DFT results

gas-phase electron-impact dissociative ionization WF<sub>2</sub>Cl<sub>4</sub> + e⁻ → Cl⁺ + WF<sub>2</sub>Cl<sub>3</sub> + 2e⁻ / PBE0-D3(BJ)//ωB97X-D3(BJ) (remark: not checked against measurements) / thermochemical threshold at 0 K 15.42 eV
the gas-phase dissociative electron attachment e⁻ + ZnMe(iPr) → ZnMe⁻ + iPr / PBE0-D3(BJ)//ωB97X-D3(BJ) (remark: not checked against measurements) / thermochemical threshold at 0 K 1.75 eV
the gas-phase dissociative electron attachment e⁻ + GeF2Cl2 → GeFCl2 + F⁻ / CCSD(T)//ωB97X-D3(BJ) (remark: not checked against measurements) / thermochemical threshold at 0 K 1.96 eV
gas-phase ion-pair formation e⁻ + Sn(iPr)(NMe2) → Sn(iPr)⁺ + NMe2⁻ + e⁻ / B2GP-PLYP-D3(BJ)//ωB97X-D3(BJ) (remark: not checked against measurements) / thermochemical threshold at 0 K 8.88 eV
electron-impact ion-pair formation from gas-phase ZnI<sub>2</sub> giving ZnI⁺ and I⁻ / PBE0-D3(BJ)//ωB97X-D3(BJ) (remark: not checked against measurements) / thermochemical threshold at 0 K 8.55 eV
gas-phase dissociative electron attachment e⁻ + SiMe(NMe2)3 → Si(NMe2)3 + CH3⁻ / B2GP-PLYP-D3(BJ)//ωB97X-D3(BJ) (remark: not checked against measurements) / thermochemical threshold at 0 K 3.90 eV
gas-phase dissociative ionization e⁻ + c-C3F6O → C3F5O (SMILES FC(F)(F)[C]1OC1(F)F) + F⁺ + 2 e⁻, parent molecule: hexafluoropropylene oxide / CCSD(T)//ωB97X-D3(BJ) / thermochemical threshold at 0 K 22.37 eV
gas-phase dissociative electron attachment e⁻ + AlF3(py) → AlF2(py)⁻ + F, py: pyridine / B2GP-PLYP-D3(BJ)//ωB97X-D3(BJ) (remark: not checked against measurements; a ground state's spin is unsure) / thermochemical threshold at 0 K 6.23 eV
gas-phase dissociative ionization e⁻ + Ru(EtCp)(CO) → Ru(CO)⁺ + EtCp + 2 e⁻ / PBE0-D3(BJ)//ωB97X-D3(BJ) (remark: not checked against measurements) / thermochemical threshold at 0 K 11.08 eV
Cl-atom loss on electron ionization of gaseous RuCl(CO) (products: Ru(CO)⁺ + Cl + 2 e⁻) / PBE0-D3(BJ)//ωB97X-D3(BJ) (remark: not checked against measurements; a ground state's spin is unsure) / thermochemical threshold at 0 K 11.18 eV
the gas-phase dissociative ionization e⁻ + SF4 → SF3 + F⁺ + 2 e⁻ / CCSD(T)//ωB97X-D3(BJ) (remark: not checked against measurements) / thermochemical threshold at 0 K 21.40 eV
Cl-atom loss on electron ionization of gaseous HfClBr (products: HfBr⁺ + Cl + 2 e⁻) / ωB97M-V//ωB97X-D3(BJ) (remark: not checked against measurements; spin-contaminated) / thermochemical threshold at 0 K 12.23 eV
gas-phase reaction e + AlH(SiH<sub>3</sub>) → SiH<sub>3</sub>⁺ + AlH + 2e / B2GP-PLYP-D3(BJ)//ωB97X-D3(BJ) (remark: not checked against measurements) / thermochemical threshold at 0 K 9.57 eV
InBr⁻ formation by electron attachment to gas-phase InFBr with loss of a neutral fluorine atom / PBE0-D3(BJ)//ωB97X-D3(BJ) (remark: not checked against measurements) / thermochemical threshold at 0 K 2.13 eV
H-atom loss on electron ionization of gaseous GeH<sub>2</sub>Cl (products: GeHCl⁺ + H + 2 e⁻) / ωB97M-V//ωB97X-D3(BJ) (remark: not checked against measurements) / thermochemical threshold at 0 K 11.21 eV
gas-phase dissociative ionization e⁻ + Ir(MeCp)2 → Ir(MeCp) + MeCp⁺ + 2 e⁻ / ωB97M-V//ωB97X-D3(BJ) (remark: not checked against measurements; a ground state's spin is unsure) / thermochemical threshold at 0 K 12.64 eV
CoH<sub>2</sub>⁻ formation by electron attachment to gas-phase Co(O)H<sub>2</sub> with loss of a neutral oxygen atom / CCSD(T)//ωB97X-D3(BJ) (remark: not checked against measurements; some of this molecule's thresholds have a large triples correction; spin-contaminated; a species has a lower, rearranged form; the neutral has a lower form) / thermochemical threshold at 0 K 1.97 eV
the gas-phase dissociative electron attachment e⁻ + MoCl4(PMe3)2 → MoCl3(PMe3)2⁻ + Cl / PBE0-D3(BJ)//ωB97X-D3(BJ) (remark: not checked against measurements) / thermochemical threshold at 0 K 1.57 eV
I-atom loss on electron ionization of gaseous OsI<sub>2</sub> (products: OsI⁺ + I + 2 e⁻) / B2GP-PLYP-D3(BJ)//ωB97X-D3(BJ) (remark: not checked against measurements; includes a large, rough spin-orbit shift) / thermochemical threshold at 0 K 11.20 eV
gas-phase dissociative electron attachment e⁻ + MgCl(SMe) → MgCl + SMe⁻ / CCSD(T)//ωB97X-D3(BJ) (remark: not checked against measurements) / thermochemical threshold at 0 K 1.40 eV
gas-phase reaction e + MoCl<sub>5</sub>(AsH<sub>3</sub>) → AsH<sub>3</sub>⁺ + MoCl<sub>5</sub> + 2e / r2SCAN-D4//ωB97X-D3(BJ) (remark: not checked against measurements) / thermochemical threshold at 0 K 10.06 eV
Br-atom loss on electron ionization of gaseous CF<sub>2</sub>ClBr (products: CF<sub>2</sub>Cl⁺ + Br + 2 e⁻) / B2GP-PLYP-D3(BJ)//ωB97X-D3(BJ) (remark: this method's mean absolute error is over its lab check's limit) / thermochemical threshold at 0 K 11.16 eV
the gas-phase ion-pair formation e⁻ + SiMe2(CF3) → SiMe2⁺ + CF3⁻ + e⁻ / ωB97M-V//ωB97X-D3(BJ) (remark: not checked against measurements) / thermochemical threshold at 0 K 8.55 eV
process WCl(g) + e⁻ → W(g) + Cl⁺(g) + 2e⁻ / ωB97M-V//ωB97X-D3(BJ) (remark: not checked against measurements; a ground state's spin is unsure) / thermochemical threshold at 0 K 17.27 eV
gas-phase electron-impact dissociative ionization HfOI + e⁻ → I⁺ + HfO + 2e⁻ / B2GP-PLYP-D3(BJ)//ωB97X-D3(BJ) (remark: not checked against measurements; includes a large, rough spin-orbit shift) / thermochemical threshold at 0 K 13.18 eV
electron-attachment-induced cleavage of vapor-phase HfOI into neutral HfO and the atomic iodine anion / r2SCAN-D4//ωB97X-D3(BJ) (remark: not checked against measurements) / thermochemical threshold at 0 K 0.28 eV
gas-phase dissociative ionization e⁻ + ZrCl2(NEtMe) → ZrCl(NEtMe)⁺ (rearranged) + Cl + 2 e⁻ / r2SCAN-D4//ωB97X-D3(BJ) (remark: not checked against measurements) / thermochemical threshold at 0 K 11.23 eV
gas-phase electron-impact dissociative ionization ZrCl<sub>4</sub>(AsH<sub>3</sub>) + e⁻ → Cl⁺ + ZrCl<sub>3</sub>(AsH<sub>3</sub>) + 2e⁻ / B2GP-PLYP-D3(BJ)//ωB97X-D3(BJ) (remark: not checked against measurements) / thermochemical threshold at 0 K 17.69 eV
the gas-phase dissociative ionization e⁻ + PhCOOH → C7H5O2⁺ (SMILES [O]C(=O)c1ccccc1) (rearranged) + H + 2 e⁻, parent molecule: benzoic acid / ωB97M-V//ωB97X-D3(BJ) / thermochemical threshold at 0 K 11.99 eV
the gas-phase dissociative ionization e⁻ + SiMeF3 → SiF3⁺ + CH3 + 2 e⁻ / ωB97M-V//ωB97X-D3(BJ) (remark: not checked against measurements) / thermochemical threshold at 0 K 13.44 eV
the gas-phase dissociative electron attachment e⁻ + BF2I → BFI⁻ + F / B2GP-PLYP-D3(BJ)//ωB97X-D3(BJ) (remark: not checked against measurements) / thermochemical threshold at 0 K 5.16 eV
TiH<sub>2</sub>⁻ formation by electron attachment to gas-phase Ti(O)H<sub>2</sub> with loss of a neutral oxygen atom / ωB97M-V//ωB97X-D3(BJ) (remark: not checked against measurements; unsure, as CCSD(T) disagrees; a ground state's spin is unsure) / thermochemical threshold at 0 K 6.18 eV